formula, space group, case, theory, remark, result
Mo2Nb, -, "film with its surfaces parallel to the (10-10) planes, about 12 Å thick ({211} on the underlying cubic axes), with Re for the outermost Mo", DFT-PBEsol, -, ⟨dNN⟩ 2.590 Å; separation of the outermost nuclei along the surface normal 9.870 Å; nearest-neighbor distance between a substituted site and the rest of the film 2.473 Å
TiS2, "P63/mmc, No. 194", "2D slab, 3 layers", PBE+D3(BJ), -, ⟨dNN⟩ 2.432 Å; separation of the outermost nuclei along the surface normal 14.86 Å; average interlayer distance d 5.917 Å
low cristobalite (SiO2), -, "(001) surface plane, 7.0 Å film", DFT-PBEsol, -, ⟨dNN⟩ 1.585 Å; film thickness t from the outermost nuclear positions 6.108 Å; closest atom–atom distance 1.524 Å
AlCuAg, "P3m1, No. 156", "(11-20) surface plane, 7.0 Å film", DFT-PBEsol, -, ⟨dNN⟩ 2.529 Å; film thickness t from the outermost nuclear positions 5.719 Å; closest atom–atom distance 2.432 Å
zinc-blende CuCl, F-43m, "(110) surface, 7.5 Å film", DFT-PBEsol, -, ⟨dNN⟩ 2.244 Å; film thickness t from the outermost nuclear positions 6.096 Å; closest atom–atom distance 2.237 Å
ZrS2, "P-3m1, No. 164", "2D slab, 3 layers", PBE+D3(BJ), -, ⟨dNN⟩ 2.559 Å; separation of the outermost nuclei along the surface normal 14.39 Å; average interlayer distance d 5.732 Å
GeSiO4, C2221, "(110) surface, 15.2 Å film", DFT-PBE, -, ⟨dNN⟩ 1.664 Å; film thickness t from the outermost nuclear positions 14.07 Å; closest atom–atom distance 1.621 Å
CuAgTi2, "P4mm, No. 99", "(110) surface plane, 4.5 Å film", DFT-PBEsol, -, ⟨dNN⟩ 2.534 Å; film thickness t from the outermost nuclear positions 2.489 Å; closest atom–atom distance 2.447 Å
NiPtGeSi, "Pmn21, No. 31", "(100) surface plane, 3.5 Å film", DFT-PBEsol, -, ⟨dNN⟩ 2.362 Å; film thickness t from the outermost nuclear positions 2.928 Å; closest atom–atom distance 2.322 Å
InAgYNa, "P4mm, No. 99", "(110) surface plane, 5.1 Å film", DFT-PBE, -, ⟨dNN⟩ 3.027 Å; film thickness t from the outermost nuclear positions 3.682 Å; closest atom–atom distance 2.908 Å
TiSi2, -, "film with its surfaces parallel to the (001) planes, about 8 Å thick, with Zr for the outermost Ti", DFT (LDA), -, ⟨dNN⟩ 2.536 Å; separation of the outermost nuclei along the surface normal 6.822 Å; nearest-neighbor distance between a substituted site and the rest of the film 2.710 Å
ReTa, "Cmmm, No. 65", "(100) surface plane, 9.4 Å film", DFT (LDA), -, ⟨dNN⟩ 2.606 Å; film thickness t from the outermost nuclear positions 7.810 Å; closest atom–atom distance 2.548 Å
α-SnS, "Pnma, No. 62", "(110) surface plane, 5.7 Å film", DFT-PBE, -, ⟨dNN⟩ 2.518 Å; film thickness t from the outermost nuclear positions 4.484 Å; closest atom–atom distance 2.403 Å
Al3GaSb4, "R3m, No. 160", "(11-20) surface plane, 4.4 Å film", DFT-PBEsol, -, ⟨dNN⟩ 2.618 Å; film thickness t from the outermost nuclear positions 2.781 Å; closest atom–atom distance 2.604 Å
CaB6, "Pm-3m, No. 221", "(110) surface plane, 8.8 Å film", DFT (r2SCAN), -, ⟨dNN⟩ 1.849 Å; film thickness t from the outermost nuclear positions 7.561 Å; closest atom–atom distance 1.635 Å
MoO3, "Cmcm, No. 63", -, DFT-PBEsol, doubtful, ⟨dNN⟩ 1.772 Å; cell parameter along the c axis 7.314 Å
TaNb2Ru9, P-3m1, "(0001) surface, 13.3 Å film", DFT-PBEsol, -, ⟨dNN⟩ 2.641 Å; film thickness t from the outermost nuclear positions 10.99 Å; closest atom–atom distance 2.593 Å
PbTaSe2, "P-6m2, No. 187", "(11-20) surface plane, 10.2 Å film", DFT (LDA), -, ⟨dNN⟩ 2.626 Å; film thickness t from the outermost nuclear positions 8.810 Å; closest atom–atom distance 2.441 Å
KLiAu2S2, Amm2, "(010) surface, 14.7 Å film", DFT-PBE, "doubtful: the cells may differ in a second way, such as a distortion that only some of them made, so their differences needn't come from the stated change", ⟨dNN⟩ 2.479 Å; film thickness t from the outermost nuclear positions 13.87 Å; closest atom–atom distance 2.306 Å
LuB2, -, "(11-20) film, about 10 Å thick, with Zr for the outermost Lu", DFT-PBEsol, -, ⟨dNN⟩ 2.032 Å; separation of the outermost nuclei along the surface normal 8.078 Å; nearest-neighbor distance between a substituted site and the rest of the film 2.591 Å
Hg2Sr3, "P4/mbm, No. 127", "(100) surface plane, 9.1 Å film", DFT-PBE, -, ⟨dNN⟩ 3.333 Å; film thickness t from the outermost nuclear positions 7.292 Å; closest atom–atom distance 3.293 Å
SnGe2S3, "P3m1, No. 156", "(11-20) surface plane, 5.8 Å film", DFT-PBEsol, -, ⟨dNN⟩ 2.405 Å; film thickness t from the outermost nuclear positions 3.934 Å; closest atom–atom distance 2.213 Å
ZrNb3, Cmmm, "(010) surface, 4.8 Å film", DFT-PBEsol, -, ⟨dNN⟩ 2.738 Å; film thickness t from the outermost nuclear positions 2.414 Å; closest atom–atom distance 2.648 Å
Ge3Si3C2, "P3m1, No. 156", "(11-20) surface plane, 8.4 Å film", DFT-PBEsol, -, ⟨dNN⟩ 2.064 Å; film thickness t from the outermost nuclear positions 8.125 Å; closest atom–atom distance 1.828 Å